DFT results

[RPBE//r2SCAN+rVV10] restructured surface of fluorine-containing amorphous SiO₂ following uptake of 2.8 HF per nm², reaction HF(g) → HF(surface, split or whole), 1.45 nm² cell (remark: not checked against measurements; a rebuilt layer, which a real surface needn't reach; one patch of a glass that a learned potential made): mean differential reaction energy over the range from zero to this coverage = -0.51 eV, mean energy of reaction for raising the coverage from 1.4 per nm² to this value = -0.28 eV
[DFT (r2SCAN)] Mn-decorated Σ11 (113)[1-10] STGB of FCC Ir, 1.17 solute atoms per nm² (remark: this method missed its lab check): segregation energy at the most stable site, relative to the most stable site in bulk Ir (negative = bound) = -0.11 eV
[HSE06 (partly with r2SCAN force constants) + T-matrix and Boltzmann transport] rock salt MgO, Li_Mg, charge -1, no free-carrier scattering, 1e20 defects/cm³ (remark: the same calculation in r2SCAN missed its lab check on dopants that give free carriers; the defect's scattering is probably a little low): phonon thermal conductivity at 200 K = 79.9 W/m·K, phonon thermal conductivity at 400 K = 36.7 W/m·K, phonon thermal conductivity at 600 K = 23.2 W/m·K
[scalar-relativistic r2SCAN] tin–iodine neutral-atom pair in isolation, lowest electronic state found, positive if the I end is positive: dipole moment μ at an interatomic distance of 0.35 Å = 2.77 D, dipole moment μ at an interatomic distance of 0.4 Å = 3.33 D, dipole moment μ at an interatomic distance of 0.45 Å = 1.04 D, dipole moment μ at an interatomic distance of 0.5 Å = 0.88 D, dipole moment μ at an interatomic distance of 0.6 Å = -0.24 D, dipole moment μ at an interatomic distance of 0.7 Å = 0.44 D
[r2SCAN+rVV10] antipolar orthorhombic (Pbca) ZrO2 with Ga on 6.25% of the cation sites, Sc on 6.25% of the cation sites and compensating vacancies on 3.12% of the O sites, stress-free, one quasi-random Zr28Ga2Sc2O62 cell: V per cation = 33.32 Å^3
[LAK on r2SCAN geometries] GaN (P63mc) at a doping level of 2.7×10²¹ cm⁻³ (6.25% substitution of Ga by Zn), periodic array of neutral dopants, at the undoped r2SCAN lattice, no spin-orbit coupling (remark: not checked against measurements): hole Fermi energy E_v − E_F of the undoped host at equal hole density in the rigid-band approximation = 0.266 eV, rigid-band DOS at E_F of the host at the same p-type carrier concentration = 1.6e+22 per eV per cm³
[ωB97X-D3(BJ)] intermediate complex in the ligand exchange WCl₅ + AlI₃ → WCl₄I + AlClI₂ in the gas phase, doublet, with both the old and the new bonds: d(Al–Cl) for the bond formed by the reaction = 2.24 angstrom, Al-Cl Mayer bond order (bond formed by the reaction) = 0.75
[ωB97M-V with measured sublimation enthalpies and rev-vdW-DF2's formation energy of the solid] reaction 2 Ru(dmbd)(CO)3(g) + 3 SiCl4(g) + 4 H2(g) → Ru2Si3(s) + 4 CH3CCH(g) + 6 CO(g) + 12 HCl(g), dmbd: 2,3-dimethylbutadiene (remark: this method missed its lab check): ΔH_r at 298 K = 15.83 eV
[r2SCAN+rVV10] tetragonal (P42/nmc) Hf0.5Zr0.5O2 with N on 3.12% of the anion sites and compensating vacancies on 1.56% of the O sites, stress-free, one quasi-random Hf16Zr16O61N2 cell (remark: this method missed its lab check): relative energy (polar Pca2_1 phase = 0) = 29.1 meV per formula unit
[PBE0-D3(BJ)] gaseous Sn(NMe2)4: coordination bond length Sn-N, central atom to ligand = 2.022 angstrom, partial charge on the central Sn from IAO population analysis = 1.48 e, QTAIM atomic charge q(Sn) at the central atom = 2.17 e
[DFT-PBEsol] perovskite compound BaTiO₃, (111) film clamped to the lattice of SrRuO3, space group R3m, pseudocubic axes a ≤ b ≤ c (remark: the same calculation in PBEsol on the r2SCAN+rVV10 structure missed its lab check): ε_∞ along a = 6.26, ε_∞ along b = 6.26, cc component of the high-frequency dielectric tensor ε_∞ = 6.28
[ωB97M-V//ωB97X-D3(BJ)] gas-phase ion-pair formation e⁻ + isoprene → CH3C(CH2)CHCH⁺ (rearranged) + H⁻ + e⁻, parent molecule: 2-methyl-1,3-butadiene (remark: not checked against measurements): thermodynamic threshold (T = 0 K) = 10.67 eV
[DFT (r2SCAN)] InGaZnO₄ (amorphous, low density, 5.53 g/cm³), O atom (bonded to 3 Ga and 1 Zn at 1.85 to 2.43 Å), defect-free, quenched sample 7 (remark: such values missed their lab check; a learned potential made the glass): ¹⁷O C_Q = 3.20 MHz, asymmetry parameter of the nuclear quadrupole interaction = 0.27
[PBEsol on r2SCAN+rVV10 geometries] substrate-free film of 3 cation layers cut parallel to (0001) from a wurtzite-type GaN crystal (P63mc), bare, faces named by its polarization as cut (remark: not checked against measurements; the film left that phase as it relaxed, and what it became depends on the search): slab energy in excess of the bulk crystal divided by the total area of both surfaces = 1.785 J/m^2, E − E_bulk(wurtzite, P63mc) = 652.4 meV per cation, vacuum level offset ΔE_vac (positive polar face minus negative polar face) = 0.00 eV
[scalar-relativistic Hartree-Fock] indium–lead neutral-atom pair in isolation, lowest electronic state found, spin-unrestricted (remark: unlike r2SCAN's): number of excess majority-spin electrons at a distance of 2 Å = 3
[DFT (r2SCAN)] In-Ga-Zn oxide (amorphous, 1:3:6 metal atomic ratio), O atom (bonded to 1 In, 1 Ga and 1 Zn at 1.83 to 2.12 Å), defect-free, quenched sample 2 (remark: such values missed their lab check; a learned potential made the glass): ¹⁷O C_Q = 4.06 MHz, asymmetry parameter of the nuclear quadrupole interaction = 0.63
[r2SCAN + Boltzmann transport with a constant mean free path] LiSn [P2/m], r2SCAN structure, axes b < a < c (remark: this method missed its lab check; the bands' parts of the mean Hall coefficient nearly cancel, so unequal scattering could change even its sign; so anisotropic that a polycrystal's value can lie far from the mean): direction-averaged ordinary low-field Hall coefficient R_H at 295 K (negative for electrons) = 1.06 ×10⁻¹⁰ m³/C
[DFT-PBEsol] Ru [P63/mmc], interstitial Cl at the basal ⟨a⟩ edge dislocation, Burgers vector 1/3⟨11-20⟩, line along ⟨1-100⟩, glide plane (0001), one defect per 9.3 Å of line (remark: the same calculation in r2SCAN missed its lab check in other metals): segregation energy to the dislocation, sign chosen so that positive means attraction = 5.38 eV
[LDA on r2SCAN geometries] ZnO [P6₃mc, no. 186], 1/3[-12-10](10-10) slip, between atomic planes 1.87 Å apart (remark: not checked against measurements): unstable stacking-fault energy, relaxed only along the normal = 1162 mJ/m²
[PBE0-D3(BJ)//ωB97X-D3(BJ)] gas-phase EI fragmentation pathway HfCl₄(CO) + e⁻ → [HfCl₄]⁺ + CO + 2e⁻ (remark: not checked against measurements): thermodynamic threshold (T = 0 K) = 11.51 eV
[r2SCAN+rVV10//rev-vdW-DF2] dissociation of adsorbed CH₃I into adsorbed CH₃ and I on Cu(111) (remark: the same calculation in rev-vdW-DF2 missed its lab check): E_TS − E_IS, with the adsorbed reactant as initial state = 0.44 eV, apparent activation barrier, referenced to the gas-phase reactant = -0.32 eV
[PBE0-D3(BJ) on r2SCAN+rVV10 geometries] amorphous organosilicate dielectric (SiCOH) averaging 0.33 methyl groups per silicon atom (simulated as Si₃₀C₁₀O₅₅H₃₀), one CO molecule, at one cell's lowest site, centred 2.58 Å from the nearest atom of the undisturbed glass, closest contact C to H 2.69 Å (remark: not checked against measurements; the glass is a bond-switching model): solution energy (relative to the free gas, negative if bound) = -0.24 eV
[r2SCAN+rVV10] phosphosilicate glass (PSG) with P:Si = 1:8 (Si₃₂P₄O₇₄ model), reaction P-O + NH3 → P-NH2 + H-O of one molecule with one P-O bond, at one 1.59 Å bond picked for a low transition state, with the attacked P bonded to 4 O, and the leaving O to 2 P at an angle of 132° to the bond (remark: this method missed its lab check on reaction energies; the glass is a bond-switching model): ΔG_r (T = 25 °C, p_i = 1 bar for every gas) = 0.47 eV, ΔG_r (T = 400 °C, p_i = 1 bar for every gas) = 1.12 eV, ΔG_r (T = 900 °C, p_i = 1 bar for every gas) = 1.94 eV
[transition-state theory on PBEsol with r2SCAN+rVV10's prefactor] a single Au adatom at a B step (with a triangular microfacet) of Au(111) (remark: the same calculation in r2SCAN+rVV10 missed its lab check on barriers; the prefactor is assumed, and may be tenfold off): step-edge exchange rate per path for adatom descent at 25 °C = 510000 s⁻¹, step-edge exchange rate per path for adatom descent at 100 °C = 9.9e+06 s⁻¹, step-edge exchange rate per path for adatom descent at 250 °C = 2.9e+08 s⁻¹, step-edge exchange rate per path for adatom descent at 400 °C = 1.9e+09 s⁻¹
[r2SCAN-D4//ωB97X-D3(BJ)] the gas-phase dissociative electron attachment e⁻ + SbOCl → SbCl + O⁻ (remark: not checked against measurements): thermodynamic threshold (T = 0 K) = 3.03 eV
[r2SCAN+rVV10] a free-standing (101) film of 6 cation layers cut from rutile (P42/mnm) GeO2, 2×1 cell, with 2 HCl taken up on each face per 46 Å² cell (remark: not checked against measurements): d_1,2 (cation layers numbered from the surface, mean of both surfaces) = 2.386 angstrom, d_2,3 (cation layers numbered from the surface, mean of both surfaces) = 2.416 angstrom, d_3,4 (cation layers numbered from the surface, mean of both surfaces) = 2.405 angstrom
[optB88-vdW//PBE0-D3(BJ)] the gas-phase reaction Ni(Me-amd)2 → Ni(CH3NCNCH3)(Me-amd) + CH3, Me-amd: N,N'-dimethylacetamidinate (remark: not checked against measurements): reaction enthalpy at 298 K = 319.3 kJ/mol
[r2SCAN+rVV10] H-terminated Ge(001)-(2×1) except at the reaction site, reaction GeH4(g) → GeH3* + H* (dissociative adsorption) at the two atoms of one dimer (bare Ge and bare Ge), 2.56 nm² cell: R(Ge-Ge) in the transition-state geometry, new bond = 2.97 angstrom, transition-state interatomic distance of the H–Ge bond made in the reaction = 1.68 angstrom, d(Ge–H) at the TS (bond cleaved) = 1.81 angstrom, lower limit of the transition-state imaginary frequency = 291 cm⁻¹
[hybrid DFT (HSE06)] HfO2 on GaN(0001), Hf atom (bonded to 7 O at 2.04 to 2.23 Å; 3.4 Å into the amorphous HfO2 from the interface at the N face (000-1) of GaN) in a stack (remark: one small model of the interface): q_IAO(Hf) in the ground state = 1.51 e
[ωB97M-V//ωB97X-D3(BJ)] gas-phase dissociative electron attachment e⁻ + Si(vinyl)Cl → SiCl⁻ + C2H3 (remark: not checked against measurements): thermodynamic threshold (T = 0 K) = 2.55 eV
[harmonic transition-state theory on r2SCAN+rVV10//rev-vdW-DF2] the reaction MoO(CH3)Cl* → Mo(CH3)Cl* + O* on Mo(110) (remark: the same calculation in rev-vdW-DF2 missed its lab check on barriers): 200 °C forward rate constant, log10(k/s⁻¹) = 10.0, 300 °C forward rate constant, log10(k/s⁻¹) = 10.6, 400 °C forward rate constant, log10(k/s⁻¹) = 11.0, log10 of the reverse rate constant in s⁻¹ at 300 °C, per site at unit coverages = 4.5
[PW6B95-D3(BJ)//ωB97X-D3(BJ)] the product complex of the gas-phase ligand exchange Ir(acac)(CO)2 + AlI3 → IrI(CO)2 + Al(acac)I2, singlet; acac: acetylacetonate (remark: not checked against measurements): H − H(separated reactants) at 298 K = -197.6 kJ/mol